Computed values

TiHfCN (P4mm, No. 99), O(C) (site 1 of 3), 1 out of 12 by DFT-r2SCAN -> density of states N(E) averaged over approximately EF ± 0.4 eV 0.299 states/eV per atom